Simulation summary

Q: What does r2SCAN+rVV10 give for the reaction SiH(NMe2)3 → Si(NMe2)3* + H* (SiH(NMe2)3 = tris(dimethylamino)silane) on bare copper(111) (0.88 nm² cell)?
A: The Bader charge of the reacting Cu atom at the transition state is -0.01 e, the Bader charge of the reacting Si atom at the transition state is 2.84 e and the Bader charge of the reacting H atom at the transition state is -0.55 e.